First-principles data

## Cl9 Cs1 W3 in P-3
r2SCAN+U+rVV10 results
mean Bader charge (Cs): 0.89 e
mean Bader charge (W): 1.47 e
mean Bader charge (Cl): -0.59 e

## Au1 Fe2 Pd9 in P4/mmm
r²SCAN results
field gradient Vzz (Fe): -0.61 ×10²¹ V/m²
field gradient's asymmetry (Fe): 0.00

## Y2NiPt in P21/m
r²SCAN results
absorption of a small sphere in water (400 to 700 nm): 18 μm²/μm³
absorption of a small sphere in water (700 to 1350 nm): 5.5 μm²/μm³

## Gd1 O8 P2 V1 in C2
r2SCAN+U results
mean spins with what they induce (Gd): 7 μB
mean spins with what they induce (V): 2 μB

## Fe1 N1 Na1 in P2_1/c
r²SCAN results
electron mass (along b): 0.86 m_e
electron mass (at 2° from a): 1.2 m_e
electron mass (at 2° from the normal to the ab plane): 5.7 m_e

## ScNi3Ge2 in P63/mmc
r²SCAN results
states at the Fermi level: 0.56 per eV per atom

## Sr2RhPt3 in R-3m
r²SCAN results
colour CIELAB (L*): 83
colour CIELAB (a*): -2
colour CIELAB (b*): 8
colour CIELAB (C*): 8

## BaCa2Au3 in Cmmm
r²SCAN results
volume: 26.1 Å³/atom

## K1 Mo2 O8 V1 in C2/c
r2SCAN+U results
hole mass (along c): 7.8 m_e
hole mass (along b): 14 m_e

## TbZn2PN4 in I-42m
r²SCAN results
remark: 4f levels left out
theoretical least direct gap: 3.35 eV

## La5 Pt1 Zn4 in P4/mmm
r²SCAN results
net spin moment (with spin-orbit coupling): 0.25 μB per formula unit

## Fe1 La1 Mg1 O6 Sn1 in Pc
r2SCAN+U results
quadrupole coupling size (La): 75.8 MHz
highest NQR line (La): 16.1 MHz
field gradient Vzz (Fe): 2.25 ×10²¹ V/m²
field gradient's asymmetry (Fe): 0.21
field gradient Vzz (Sn): 2.75 ×10²¹ V/m²
field gradient's asymmetry (Sn): 0.43

## Eu1 H2 Mn1 N1 in P4/mmm
r²SCAN results
mean interband ε2 from 800 to 2500 nm: 16

## Al3 Nb1 Ti3 in P6_3/m
r²SCAN results
quadrupole coupling size (Nb): 41.7 MHz
highest NQR line (Nb): 6.95 MHz
field gradient Vzz (Al): 1.15 ×10²¹ V/m²
field gradient's asymmetry (Al): 0.57
quadrupole coupling size (Al): 4.07 MHz
highest NQR line (Al): 1.16 MHz

## Ir1 La4 Pd1 in C2/c, Ir-193 Moessbauer spectrometry
r²SCAN results
isomer shift against Ir metal (Ir): 3.43 mm/s

## Ir1 Rh1 Sc1 Ti1 in F-43m
r²SCAN results
states at Fermi level with spin-orbit coupling: 0.80 per eV per atom
cohesive energy with spin-orbit coupling: 6.02 eV/atom

## Al3 Au1 Co2 Zr3 in P-62m
r²SCAN results
states at Fermi level with spin-orbit coupling: 0.21 per eV per atom

## Ge1 K2 S1 Se2 in C2/m
r2SCAN+rVV10 shifted to the HSE06 gap results
refractive index at 589 nm (along b): 2.01
refractive index at 589 nm (at 62° from c): 2.15
refractive index at 589 nm (at 26° from a): 2.23

## Na2NiAlF7 weberite
r2SCAN+U results
energy above hull: 4 meV/atom
density: 3.40 g/cm³

## Al1 Eu3 Mn1 S7 in P6_3
r²SCAN results
site moments (Eu): 6.50 μB
site moments (Mn): 3.49 μB

## Ge1 Hf2 Ni9 in P4/mmm
r²SCAN results
plasma frequency: 2.08 eV
rms Fermi velocity: 3.66 ×10⁵ m/s
resistivity times mean free path: 42.3 ×10⁻¹⁶ Ω m²
lowest plasma frequency: 1.56 eV
highest plasma frequency: 2.30 eV
resistivity times mean free path along best axis: 33.7 ×10⁻¹⁶ Ω m²

## Mg8Ni2Pd in C2/m
r²SCAN results
elastic constant (C44): 35.5 GPa
elastic constant (C55): 5.4 GPa
elastic constant (C66): 45.7 GPa
elastic constant (C15): -15.6 GPa
elastic constant (C25): 5.2 GPa
elastic constant (C35): 4.8 GPa

## Al9 Rh2 in P2_1/c
r²SCAN results
elastic constant (C44): 82.9 GPa
elastic constant (C55): 62.0 GPa
elastic constant (C66): 70.1 GPa
elastic constant (C15): -18.6 GPa
elastic constant (C25): 4.7 GPa
elastic constant (C35): -12.4 GPa

## C2 In1 Sb1 Zr4 in P-6m2
r²SCAN results
shear modulus: 74.0 GPa
Young's modulus: 187 GPa
Poisson ratio: 0.26
density: 7.13 g/cm³
hydrostatic bulk modulus: 132 GPa
universal anisotropy index: 0.13